DFT-PBEsol predicts that the VIr₅(1 0 0) surface (Cmmm, orthorhombic) (3.8 Å slab) has a γ_surf of 3.46 J/m².